We ran r2SCAN, from the elastic constants on trigonal ScTh3P2O3N (space group P3m1) and found that its polycrystalline longitudinal sound velocity is 5.48 km/s, its v_t (polycrystal) is 3.10 km/s and its Debye characteristic temperature from elastic data is 391 K.
We ran r2SCAN, from the elastic constants on monoclinic Ni11S24 (space group P2/m) and found that its polycrystalline longitudinal sound velocity is 6.23 km/s, its v_t (polycrystal) is 3.72 km/s and its Debye characteristic temperature from elastic data is 486 K.
When hexagonal LiBC (space group P6_3/mmc) is calculated with r2SCAN, from the elastic constants, the polycrystalline longitudinal sound velocity is 12.61 km/s, the v_t (polycrystal) is 8.03 km/s and the Debye characteristic temperature from elastic data is 1196 K.